First-principles data

Crystal & Space group & Case & Method & Remark & Result \\
\hline
MoZr$_{3}$ & P4/nmm & - & hybrid DFT (HSE06) & - & calculated band gap 0.00 eV \\
Pt$_{3}$Fe$_{2}$Mn & P2/m & constrained to the MnFe$_{2}$Ni$_{3}$ lattice & TASK & - & mean density of states in a window of roughly ±0.2 eV centred on E$_{F}$ 0.457 states/eV per atom; spin polarization near the Fermi level -17.15 %; maximum site-projected spin moment 3.518 μ_B \\
Fe9AlZn2 & P-3m1 & - & DFT (LDA) & - & mean density of states in a window of roughly ±0.4 eV centred on E$_{F}$ 0.979 states/eV per atom; spin polarization near the Fermi level -10.81 %; maximum site-projected spin moment 2.264 μ_B \\
Cd$_{4}$MgSSe$_{4}$ & R3m & - & PET-OMAD-S (machine-learned potential) & without LO-TO splitting & highest Γ-point phonon frequency 300 1/cm \\
In$_{2}$S$_{2}$Se & R$\bar{3}$m & - & PET-OMat-S+D3(BJ) (machine-learned potential) & - & frequency of the lowest Γ-point optical mode (negative values denote imaginary frequencies) -45.01 1/cm \\
ordered MgS$_{0.5}$Se$_{0.5}$ & R$\bar{3}$m & (0001) plane strained biaxially by -3%, remaining dimensions unchanged & MN12-SX & - & calculated band gap 3.36 eV \\
Pd3CuNi2In6 & R-3 & on the lattice of Pd3CuAu2In6 & hybrid DFT (HSE06) & - & mean density of states in a window of roughly ±0.4 eV centred on E$_{F}$ 0.358 states/eV per atom \\
TaAu$_{3}$SeTe$_{3}$ & R3m & - & DFT (LDA) & - & formation energy -0.21 eV atom⁻¹ \\